## In2Ga3Al3Sb8 (space group P1)
r2SCAN meta-GGA results
lattice parameter a: 4.409 Å
b-axis lattice constant: 7.635 Å
unit cell dimension c: 15.19 Å

## rock salt zinc oxide (space group Fm-3m, cubic), phosphorus-on-oxygen substitution, 1 in every 27 substituted
r2SCAN meta-GGA results
lattice parameter a: 4.306 Å
average bond length at the dopant site (6 nearest neighbors): 2.297 Å
change in average atomic volume: 2.743 %

## TaWS3Se, chlorine-on-sulfur substitution (site 1 of 3) in a sheet, 1 in every 18 substituted
r2SCAN meta-GGA results
lattice parameter a: 3.303 Å
b-axis lattice constant: 5.722 Å
vertical height h between the lowest and highest atoms: 3.272 Å
average bond length at the dopant site (3 nearest neighbors): 2.520 Å
areal strain based on area per atom: -0.099 %

## Hf2GeSiO8 (space group C2)
r2SCAN meta-GGA results
lattice parameter a: 6.759 Å
b-axis lattice constant: 10.45 Å
unit cell dimension c: 4.780 Å

## Cu2Sb-type MnAlGe (space group P4/nmm), Pb substituting for Ge, 1 in 8
r2SCAN meta-GGA results
lattice parameter a: 3.908 Å
unit cell dimension c: 6.037 Å
average bond length at the dopant site (9 nearest neighbors): 2.782 Å
change in average atomic volume: 3.595 %

## Ti2InN (space group P6_3/mmc, hexagonal), erbium-on-titanium substitution, 1 in every 16 substituted
DFT (PBEsol) results
lattice parameter a: 3.093 Å
unit cell dimension c: 13.91 Å
average bond length at the dopant site (3 nearest neighbors): 2.273 Å
change in average atomic volume: 2.806 %

## KO2Cl (space group Cmcm), Se substituting for Cl, 1 in 8
HSE06 hybrid DFT results
lattice parameter a: 6.212 Å
b-axis lattice constant: 6.529 Å
unit cell dimension c: 7.463 Å
average bond length at the dopant site (2 nearest neighbors): 1.677 Å
change in average atomic volume: 0.595 %

## YPd2Al3 (space group P6/mmm, hexagonal)
r2SCAN meta-GGA results
lattice parameter a: 5.361 Å
unit cell dimension c: 4.204 Å

## Ti2Pd3Ag (space group P4/mmm, tetragonal)
DFT (PBEsol) results
lattice parameter a: 2.830 Å
unit cell dimension c: 11.39 Å
mass density: 9.514 g/cm^3
mean nearest-neighbour distance: 2.714 Å
minimum nearest-neighbour distance: 2.674 Å

## Hf5Ge4 (space group P6_3/mcm, hexagonal)
r2SCAN meta-GGA results
lattice parameter a: 8.211 Å
unit cell dimension c: 5.625 Å

## tantalum disilicide (TaSi2) (space group P3_212, trigonal)
r2SCAN meta-GGA results
lattice parameter a: 4.781 Å
unit cell dimension c: 6.559 Å

## FePbO3 (space group R-3)
r²SCAN+rVV10 results
lattice parameter a: 4.958 Å
unit cell dimension c: 20.16 Å
mass density: 7.221 g/cm^3
mean nearest-neighbour distance: 1.937 Å
mean spacing of neighbouring layers: 6.721 Å